Computed values

LDA run on W (tungsten) in Im3̄m, uniaxially strained by -1.5% along [111] finished: average Fermi velocity = 8.063 10⁵ m/s
PET-OMAD-S (machine-learned potential) run on Pd₃Te₈ in R3̄, uniaxially strained by +1.6% along [0001] finished: average volume per atom = 25 Å^3/atom
GGA-PBEsol run on SrSbS₄ in P1̄ finished: average volume per atom = 25 Å^3/atom
r²SCAN run on Pd8Sn3 in C2/m finished: calculated band gap Eg = 0.0 eV
GGA-PBEsol run on CoCeSi in P4/nmm finished: average volume per atom = 17 Å^3/atom
r²SCAN run on BiRuNaSbO₆ in R3, +2.4% biaxial strain parallel to (0001), zero out-of-plane strain finished: DOS within ~0.2 eV of EF = 0.438 states/eV per atom, DOS spin polarization near EF = -100 %, maximum local spin moment = 0.838 μ_B, strain energy per atom = 14.77 meV/atom, average in-plane stress (tensile positive) = 7.387 GPa
GGA-PBEsol run on CuIn6Sb2 in P-62m, P-62m order with 50% unlike pairs finished: average volume per atom = 24 Å^3/atom
GGA-PBEsol run on Sc₃C₂ in R3̄m finished: DOS within ~0.2 eV of EF = 0.356 states/eV per atom
PET-OMat-S (machine-learned potential) run on WNiP₂ in P6₃/mmc finished: C44 = 121.7 GPa, ν_VRH = 0.251, longitudinal sound speed in the polycrystalline material = 5.613 km s⁻¹, polycrystalline transverse sound velocity = 3.238 km s⁻¹, Debye temperature ΘD from the average sound velocity = 447.8 K
rev-vdW-DF2 run on Ta₃SBr₇ in Cm finished: average volume per atom = 25 Å^3/atom
evGW0@r2SCAN run on InAl4N2P3 in R3m finished: calculated band gap Eg = 0.9 eV
r²SCAN run on Ni₇Si in Fm3̄m finished: DOS within ~0.2 eV of EF = 0.908 states/eV per atom, DOS spin polarization near EF = -59.28 %, maximum local spin moment = 0.787 μ_B
r²SCAN run on Mg₅Cd₂S₇ in R3m finished: calculated band gap Eg = 2.6 eV
r²SCAN run on Mn2B in Fddd, -1.5% biaxial strain in the (100) plane finished: maximum first-shell B–neighbour separation r_max = 2.155 Å, relative change in the (100) interplanar spacing = 0.978 %
GLLB-SC run on SrCaTi4O10 in P1 finished: calculated smallest direct gap = 5.424 eV
HSE run on Hg₄Mg₃Se₇ in R3m, R3m ordered phase, 43% dissimilar pairs finished: theoretical density = 6.025 g/cm^3, nearest-neighbor distance averaged over all atoms = 2.616 Å, lattice constant a = 4.314 Å, lattice parameter c = 73.28 Å
rev-vdW-DF2 run on ScTlCs₂Cl₆ in P4/mmm finished: DOS within ~0.2 eV of EF = 0.182 states/eV per atom
rMS-RPBEl run on Sr₂Se₃ in P1̄ finished: electron effective mass m* = 0.36 m_0
BLYP run on Zn₂SnCdTe₄ in C2/m finished: DOS within ~0.2 eV of EF = 0.157 states/eV per atom
rVV10 run on Sb₂PTe₃ in Cm finished: enthalpy of formation = 0.0 eV per atom
rigid-ion Morse (force field) run on orthorhombic calcium zirconate in Pnma, (010) biaxial strain, ε = +2.4% finished: strain energy per atom = 17.93 meV/atom, average in-plane stress (tensile positive) = 8.846 GPa
SCAN run on Pt₄VGe₃ in I4/mmm finished: DOS within ~0.2 eV of EF = 0.480 states/eV per atom, DOS spin polarization near EF = 13.46 %, maximum local spin moment = 1.785 μ_B
GGA-PBEsol run on HfAg₃Cl₇ in Cm finished: enthalpy of formation = -1.1 eV per atom
rMS-RPBEl run on Cr2AlC in R3m finished: enthalpy of formation = -0.1 eV per atom
GGA-PBEsol run on Ga₂Cu₂Ca₂Ba in R3̄m finished: enthalpy of formation = -0.3 eV per atom
r²SCAN run on MoW₃Se₄Te₄ in Cm (remark: doubtful: it includes the strain energy of another functional's geometry) finished: enthalpy of formation = -0.4 eV per atom
r2SCAN-L run on Rh₃MnHf₄ in P4/mmm finished: DOS within ~0.2 eV of EF = 0.618 states/eV per atom
GGA-PBEsol run on GaV₂B in P6₃/mmc finished: enthalpy of formation = -0.4 eV per atom
r²SCAN run on OsRbCsO₄ in I4̄ finished: electron effective mass m* = 3.40 m_0
HSE run on H8Ni3P2O12 in P21/c finished: average distance from the Ni site to its first coordination shell = 2.079 Å
LDA run on fcc argon in Fm3̄m, pressure: 4.5 GPa (remark: doubtful) finished: hole effective mass mh* harmonically averaged over directions = 1.537 m_0
MS-B86bl run on IrCaNaH₆ in P4/nmm, (001) biaxial strain, ε = +0.8% finished: electron effective mass m* = 0.58 m_0